RPBE ΔSCF on r2SCAN+rVV10 geometries run on Ru(0001) with a quarter monolayer of atomic oxygen adsorbed at hcp hollows in a (2×2) arrangement, surface Ru atom (bonded to H and 9 Ru; 1.2 Å below the adsorbate-free surface's top heavy atom) beside intact adsorbed SiMe3(NMe2), surface coverage 0.99 nm⁻² (remark: its lab check passed, but had no case like this) finished: Ru 3d5/2 core-level binding energy relative to EF (calibrated against one experimental peak) = 279.58 eV, Ru 3d5/2 core-level shift with respect to the substrate line = -0.42 eV